First-principles data

sinoite (disilicon dinitride oxide), P–P defect pair (P<sub>Si</sub>–P<sub>Si</sub>) by HSE06 => metastable (+/2+) thermodynamic transition level above the valence band edge 4.03 eV, metastable (+/2+) thermodynamic transition level below the conduction band edge 2.57 eV, metastable (0/+) thermodynamic transition level above the valence band edge 2.59 eV, metastable (0/+) thermodynamic transition level below the conduction band edge 4.02 eV, metastable (-/0) thermodynamic transition level above the valence band edge 5.79 eV, metastable (-/0) thermodynamic transition level below the conduction band edge 0.81 eV